Computed values

When Bi2CdO2Se2 (P4_2/nmc, No. 137) is calculated with r²SCAN, the mh (∥ ab) is 0.53 m₀.

We ran r2SCAN+rVV10 on Ba3Al3As5 (R-3c, No. 167) and found that its mh (∥ ab) is 1.4 m₀ and its hole effective mass along [001] is 2.2 m₀.

When AgGa(IO3)4 (P-1, No. 2) is calculated with r2SCAN+rVV10, the hole mass 6° off the c-axis is 3.4 m₀ and the hole band mass in a direction inclined at 11° to [100] is 32 m₀.

When Nb3P6TeO24 (R3) is calculated with r²SCAN, the mh (∥ ab) is 20 m₀ and the hole effective mass along [001] is 8.1 m₀.

We ran r2SCAN+rVV10 on RbBiMnSe3 (P2_1/m, No. 11) and found that its hole effective mass along the b axis is 1.5 m₀, its hole effective mass at 9° from the normal to the ab plane is 3.2 m₀ and its hole band mass in a direction inclined at 9° to [100] is 6.6 m₀.

When Bi4GeTe6S (P-3m1, No. 164) is calculated with r2SCAN+rVV10, the mh (∥ ab) is 0.24 m₀ and the hole effective mass along [001] is 0.91 m₀.

When Ba2MnTe2F2 (P-4m2, No. 115) is calculated with r2SCAN+rVV10, the mh (∥ ab) is 1.1 m₀.

We ran r2SCAN+rVV10 on Ag(HF2)F2 (Cmcm, No. 63) and found that its hole effective mass along [001] is 1.6 m₀ and its hole effective mass along [100] is 3.8 m₀.